First-principles data

InScRb2O4 (Pmma) by a model fitted to full electron-phonon transport (PBEsol, on bands fitted to HSE06's) → optimized power factor S²σ for electron doping (directional mean, model calibrated on full matrix elements) 2.4 μW/(cm K²)